Q: What does ωB97X-D3(BJ) give for the reactant adduct in the vapor-phase ligand-exchange step ZrH2Cl2 + SiH4 → ZrH3Cl + SiH3Cl (singlet spin state)?
A: The interatomic distance R(Zr-Cl) for the bond cleaved during the reaction is 2.33 Å, the Mayer bond index of the Zr-Cl bond that the reaction cleaves is 1.09, the interatomic distance R(Si-H) for the bond cleaved during the reaction is 1.50 Å, the Mayer bond index of the Si-H bond that the reaction cleaves is 0.77, the Zr-H bond distance (bond that forms during the reaction) is 2.24 Å and the MBO of the Zr–H bond that forms in the reaction is 0.16.

Q: What does r²SCAN give for the substitutional Zr-Cl pair (both on Cu sites) in cubic Cu in #225 (108-atom host supercell)?
A: The distance between the zirconium and chlorine atoms in the most energetically favorable arrangement found is 2.56 Å.